Compound, System, Theory, Remark, "Highest occupied level with respect to that of the wurtzite film, using the anions for alignment [eV]", CBM relative to the wurtzite film's CBM (anion-aligned) [eV]
"AlN:Zn,Si (8.33 and 8.33 cat%, respectively), layered hexagonal structure with the layers fixed flat", "+3% biaxial strain relative to the wurtzite phase's (0001) plane, one Al40Zn4Si4N48 SQS cell", HSE06 on r2SCAN+rVV10 geometries, not checked against measurements, 0.61, 0.82